First-principles data

Calculations on hcp nickel with GGA-PBE yield a bulk modulus of 195 GPa. When Ni (phase not stated) is measured, the bulk modulus is 184.9 GPa (single crystal, 220 K, cubic, derived from single-crystal elastic constants).

Calculations on BeMnSeS in No. 25 with SevenNet-l3i5 (machine-learned potential) (remark: not the ground state) yield a bulk modulus of 77 GPa.